DFT results

1. chlorine substituting for cobalt at the Σ3 (112)[11̄0] symmetric tilt grain boundary in fluorite CoSi₂, A = 1.04 nm² per solute: RPBE (remark: not checked against measurements) impurity segregation energy at the most favourable site with respect to a substitutional lattice site in bulk CoSi₂ (negative = exothermic) -0.41 eV